According to DFT-PBEsol, a neutral Fe-on-P antisite in Li2Fe2PAs [Cmm2] (under +1% of biaxial strain in the (110) plane, 24-atom cell, from the pure elements) has an energy of formation of 4.1 eV.

At the RPBE+D3 level, a neutral Ga-on-As antisite in CuAu-I ordered InGaAs2 [P-4m2] (under +1.5% of biaxial strain in the (001) plane, 32-atom cell, from the pure elements) (remark: doubtful: it includes the strain energy of another functional's geometry) shows an energy of formation of 1.8 eV.

At the DFT-PBE level, a neutral Se-site vacancy (6-fold site) in a sheet of Se3Y2 (yttrium-rich, 35 atoms/cell) shows an energy of formation of 1.2 eV.

According to LAK, a neutral interstitial Cu atom in rock-salt SnTe (tin-rich, 32 atoms/cell) (remark: doubtful: it includes the strain energy of another functional's geometry) has an energy of formation of 1.6 eV.

According to DFT (LDA), a neutral Bi antisite on the Se site in a sheet of BiSbSeTe2 (20 atoms per supercell, pure elements as reference) (remark: doubtful: it includes the strain energy of another functional's geometry) has an energy of formation of 1.8 eV.

According to DFT-r2SCAN, a neutral Ti-site vacancy in NaO2Ti [R3m] (28 atoms per supercell, pure elements as reference) has an energy of formation of 1.0 eV.

According to DFT-PBEsol, a neutral N interstitial in ordered Ta0.5Nb0.5N [P-6m2] (32 atoms per supercell, pure elements as reference) (remark: doubtful: it includes the strain energy of another functional's geometry) has an energy of formation of 3.6 eV.

At the DFT (LDA) level, a neutral vacancy (site 2 of 2) in C [C2/m] (36 atoms per supercell, pure elements as reference) (remark: doubtful: it includes the strain energy of another functional's geometry) shows an energy of formation of 8.2 eV.

At the DFT (LDA) level, a neutral N vacancy (site 5 of 5) in YSc2In2N5 [R3m] (30-atom cell, from the pure elements) (remark: doubtful: it includes the strain energy of another functional's geometry) shows an energy of formation of 2.7 eV.

At the TPSS level, a neutral W-site vacancy in NbW2 [I4/mmm] (tungsten-rich, 27 atoms/cell) (remark: doubtful: it includes the strain energy of another functional's geometry) shows an energy of formation of 4.3 eV.

According to PET-MAD-S 1.6 (machine-learned potential), a neutral Te-site vacancy (site 1 of 4) in MoTe4Zr [P2_1/m] (24 atoms per supercell, pure elements as reference) (remark: doubtful: it includes the strain energy of another functional's geometry) has an energy of formation of 3.4 eV.

According to PET-OMat-S+D3(BJ) (machine-learned potential), a neutral Zn-site vacancy in wurtzite OZn (zinc-rich, 36 atoms/cell) has an energy of formation of 5.5 eV.